With DFT-PBE, we obtain for a neutral N interstitial in cubic Ni3In (Pm-3m, no. 221) (32-atom host supercell) a maximum change in position of a host atom of 0.044 Å.

With DFT-PBEsol, we obtain for the orthorhombic GeSiC (0 1 0) surface (Imm2, no. 44) (6.8 Å thick film) a workfunction of 4.72 eV.